Computed values

Calculations on monoclinic RhLa₂SrO₆ (space group P2₁/c) with r²SCAN yield an average electron effective mass of 19.00 m_0.
Calculations on tetragonal Mo₅W₄ (space group I4/mmm) with r²SCAN yield a W 5d projected DOS at the Fermi level (states/eV per W atom) of 0.34 and a Mo 4d projected DOS at the Fermi level (states/eV per Mo atom) of 0.41.
With r²SCAN, we obtain for VPd2Cu (space group I4/mmm) a formation enthalpy of -0.24 eV atom⁻¹.
Calculations on triclinic C₁₄H₁₄F₃NO₂ (space group P1̄) with r²SCAN with spin–orbit coupling yield a spin splitting of the valence band of 0.00 meV, a k-linear spin-splitting coefficient of the valence band of 0.00 eV Å, a CB spin splitting of 0.00 meV and a conduction-band spin-splitting coefficient α of 0.00 eV Å.
Calculations on monoclinic BiLa₆Sb₅ (space group C2/m) with r²SCAN+rVV10 yield an avg. Bader charge (La) of 1.59 e, an avg. Bader charge (Bi) of -1.52 e and an avg. Bader charge (Sb) of -1.61 e.
Calculations on orthorhombic SnNaKF₆ (space group Pna2₁) with r²SCAN yield an electron effective mass for density of states calculations of 0.72 m_0, an effective density of states in the conduction band at 300 K of 1.5e+19 per cm³, an energy of the next conduction band above the lowest one of 0.62 eV, a hole density-of-states effective mass of 34 m_0, a N_V (300 K) of 5e+21 per cm³ and a VB1–VB2 splitting of 0.00 eV.
With r²SCAN+rVV10, we obtain for triclinic C₁₆H₂₀F₁₂O₄ (space group P1̄) a C 2p orbital occupancy per atom of 2.5, a normalized first moment of the occupied C 2p projected density of states about the VBM of -4.75 eV, a H 1s orbital occupancy per atom of 0.7, a normalized first moment of the occupied H 1s projected density of states about the VBM of -4.09 eV, an O 2p orbital occupancy per atom of 4.5 and a normalized first moment of the occupied O 2p projected density of states about the VBM of -3.11 eV.
Calculations on triclinic Sn₂InNaBr₆ (space group P1) with r²SCAN+rVV10 yield an average Bader volume per Na atom of 10.1 Å^3, an average Bader volume per In atom of 32.6 Å^3, an average Bader volume per Sn atom of 27.9 Å^3 and an average Bader volume per Br atom of 39.1 Å^3.